Calculated properties

Formula  Symmetry  Theory  Result
LiMgBN2  I-4m2, #119  SevenNet-0 (machine-learned potential)  formation enthalpy -0.99 eV per atom
HfZrCN  Pmma, #51  DFT (r2SCAN)  a-axis length 5.458 Å; lattice parameter b 3.230 Å; unit-cell parameter c 5.573 Å; density 9.995 g/cm^3; mean nearest-neighbour (NN) spacing 2.304 Å
TaVGe2Si2  Amm2, #38  DFT (LDA)  electronic DOS in a window of about ±0.2 eV centered on the Fermi energy 0.355 states/eV per atom
LaAlCO  P63mc  DFT (PBEsol)  c13 104.5 GPa; c33 196.9 GPa; c44 93.32 GPa; Voigt-Reuss-Hill Poisson ratio ν_VRH 0.283; polycrystalline longitudinal sound velocity 6.561 km/s; S-wave velocity of the polycrystalline material 3.607 km/s